Computed values

crystal  case  method  remark  result
fluorinated (1̄11) surface of monoclinic HfO₂ with 18.3 fluorine atoms per square nanometer  recoil ejection of HfF from the surface, kick 25° from the outward normal at a random open azimuth to the group HfF as a whole, which has 3 Hf-O and 4 Hf-F bonds to the surface and whose Hf lies 1.78 Å below the highest atom, 1.31 nm² cell at 0 K, one trajectory after a recoil of 13.0 eV, the departing fragment being the kicked atoms with any ligands that hung on them, less any that have broken away  r²SCAN molecular dynamics  may be off, as the trajectory didn't conserve energy well  fragment rise at 183.6 fs 3.53 Å; fragment rise at 226.28 fs 4.02 Å; fragment rise at 308.32 fs 4.51 Å; fragment rise at 386.67 fs 5.01 Å
Si(110) with an on-top H monolayer (one per top Si) plus an additional 4.8 HCl per nm²  recoil ejection of Cl from the surface, kick along the outward normal to the Cl atom, which has 1 Cl-Si bond to the surface and is outermost, 1.25 nm² cell at 0 K, one trajectory after a recoil of 4.766 eV, the departing fragment being the kicked atoms with any ligands that hung on them, less any that have broken away  r²SCAN molecular dynamics  -  fragment rise at 10.27 fs 0.51 Å; fragment rise at 22.5 fs 1.04 Å; fragment rise at 37.9 fs 1.55 Å; fragment rise at 62.1 fs 2.02 Å; fragment rise at 106.1 fs 2.52 Å; fragment rise at 178.22 fs 3.02 Å
Si₀.₅Ge₀.₅(100) with each dimer's Si capped by OH and its Ge by H, in an anti-aligned (alternating-side) pattern along the row  recoil ejection of GeH from the surface, kick along the outward normal to the group GeH as a whole, which has 1 Ge-Ge and 2 Ge-Si bonds to the surface and whose Ge lies 2.12 Å below the highest atom, 1.22 nm² cell at 0 K, one trajectory after a recoil of 8.166 eV, the departing fragment being the kicked atoms with any ligands that hung on them, less any that have broken away  r²SCAN molecular dynamics  -  fragment rise at 11.8 fs 0.53 Å; fragment rise at 23.8 fs 1.02 Å; fragment rise at 38.8 fs 1.52 Å; fragment rise at 57.32 fs 2.00 Å; fragment rise at 82.86 fs 2.52 Å; fragment rise at 112.17 fs 3.02 Å
amorphous InGaZnO₄ loaded with 3.4 nm⁻² HF, starting from the bare surface  recoil ejection of InF from the surface, one trajectory at 0 K in a 1.16 nm² cell, InF recoiling as a unit along the outward normal with 13.99 eV, with 4 In-O bonds to the surface and In 1.92 Å under the highest atom, departing fragment: kicked atoms with clinging ligands, less any broken away  r²SCAN molecular dynamics  a learned potential made the glass  fragment rise at 119.8 fs 3.51 Å; fragment rise at 157.3 fs 4.00 Å; fragment rise at 196.3 fs 4.51 Å